[SCC-DFTB (tight binding)] (311) fcc silver surface, 15.9 Å film: D(E) averaged from about 0.2 eV below to about 0.2 eV above E_F = 0.326 states/eV per atom
[PBEsol] Ru3ZnSi2 [P4/mmm]: D(E) averaged from about 0.2 eV below to about 0.2 eV above E_F = 0.642 states/eV per atom, Hill-averaged shear modulus G_H = 108.9 GPa, Young's modulus E in the Hill approximation = 284.1 GPa, c11 = 418.9 GPa, c12 = 174.7 GPa, c13 = 157.7 GPa
[PBEsol] ordered CoNiGe0.5Si1.5 [Fmm2]: D(E) averaged from about 0.2 eV below to about 0.2 eV above E_F = 0.401 states/eV per atom, degree of spin polarisation around E_F = -28.95 %, Hill-averaged shear modulus G_H = 86.53 GPa, Young's modulus E in the Hill approximation = 226.1 GPa, largest single-site spin moment (m_max) = 0.324 Bohr magnetons, ν_H = 0.306
[PBEsol] (010) In2AlF6 surface [C2/m], 10.8 Å film: D(E) averaged from about 0.2 eV below to about 0.2 eV above E_F = 0.061 states/eV per atom